Calculated properties

compound; symmetry; system; theory; density of electronic states g(E) within roughly 0.4 eV on either side of the Fermi level [states/eV per atom]
La2Rh3Ge; R-3m; neutral vacancy on the La sublattice (V_La), periodic cell with 24 atoms; PBEsol; 0.526